Simulation summary

Q: What does HSE06-D3(BJ)//r2SCAN+rVV10 give for the reaction Ru(CO)3(tmm·H)* + H2 → RuH(CO)3* + tmm·H2 on β-Si3N4(0001) with 6.0 OH and 6.0 NH per nm², carrying the product of O-H* + Ru(tmm)(CO)3 → O-Ru(CO)3(tmm·H)* (1.50 nm² cell) (remark: not checked against measurements; the slab has a lower form)?
A: The activation barrier (from the adsorbed state) is 1.22 eV, the transition-state energy (relative to the separated reactants) is 1.13 eV, the reaction energy (from the separated reactants to the adsorbed products) is -0.86 eV, the reaction energy (from the separated reactants to the separated products) is 0.31 eV and the desorption energy of the gaseous product is 1.17 eV.

Q: What does rev-vdW-DF2//r2SCAN+rVV10 give for the reaction O-H* + InMe3 → O-InMe2* + CH4 (first ligand exchange) on α-cristobalite SiO2(101) with single silanols (one OH per surface Si) at 4.9 per nm² (cell cross-section 1.63 nm² parallel to the surface) (remark: r2SCAN+rVV10 missed its lab check on barriers)?
A: The activation barrier (from the adsorbed state) is 0.55 eV, the transition-state energy (relative to the separated reactants) is -0.14 eV, the reverse barrier (from the adsorbed products) is 1.77 eV and the overall barrier (largest rise from any state to a later one, desorption included) is 0.55 eV.

Task: estimate the ωB97M-V//r2SCAN+rVV10 result for the reaction Si-H* + BCl3 → Si-Cl* + BHCl2 on Si(110), with one H on each top Si atom (1.25 nm² cell) (remark: r2SCAN+rVV10 missed its lab check on barriers).
Answer: activation barrier (from the adsorbed state) 1.09 eV and transition-state energy (relative to the separated reactants) 0.75 eV

Q: What does rev-vdW-DF2//r2SCAN+rVV10 give for the reaction Si-H* + Hf(NEtMe)4 → Si-Hf(NEtMe)3* + HNEtMe (ligand exchange on a hydrogen-ended surface) on H-terminated Si0.5Ge0.5(100)-(2×1) with one H per dimer atom (cell cross-section 1.22 nm² parallel to the surface) (remark: not checked against measurements; a lower path may exist; one random arrangement of the alloy)?
A: The activation barrier (from the adsorbed state) is 0.56 eV, the transition-state energy (relative to the separated reactants) is -0.25 eV, the reverse barrier (from the adsorbed products) is 0.24 eV and the overall barrier (largest rise from any state to a later one, desorption included) is 0.67 eV.

Q: What does RPBE//r2SCAN+rVV10 give for the reaction O-H* + SiH2(NHtBu)2 → O-SiH2(NHtBu)* + tBuNH2 (first ligand exchange) on hydroxylated α-Al2O3(0001), with 15.3 bridging OH per nm² (1.37 nm² cell) (remark: r2SCAN+rVV10 missed its lab check on barriers; a higher saddle may lie on the way)?
A: The activation barrier (from the adsorbed state) is 1.25 eV, the transition-state energy (relative to the separated reactants) is 1.69 eV, the reverse barrier (from the adsorbed products) is 1.57 eV and the overall barrier (largest rise from any state to a later one, desorption included) is 1.69 eV.

Q: What does RPBE//r2SCAN+rVV10 give for the reaction BuPO3H2 → O2P(OH)Bu* + H* (by O-H scission; BuPO3H2 = butylphosphonic acid) on Pt(111) (clean surface) (cell footprint 1.07 nm²) (remark: r2SCAN+rVV10 missed its lab check on barriers; its electronic state is in doubt)?
A: The activation barrier (from the adsorbed state) is 0.78 eV and the transition-state energy (relative to the separated reactants) is 1.08 eV.

Q: What does HSE06-D3(BJ)//r2SCAN+rVV10 give for the reaction NH2* + H* → NH3(g) (recombinative desorption) at two neighbouring top atoms (Ga-NH2 and Ga-H) on Si-substituted GaN(0001) (one Si at the closest equivalent top-layer position with no bond to the reaction site, surface otherwise H-covered) (H-covered to 0.75 monolayer, 1.05 nm² periodic surface cell) (remark: r2SCAN+rVV10 missed its lab check on barriers; a higher saddle may lie on the way; the surface rearranged as it relaxed)?
A: The activation barrier is 1.89 eV, the reverse barrier (from the adsorbed products) is 0.53 eV and the overall barrier (largest rise from any state to a later one, desorption included) is 2.90 eV.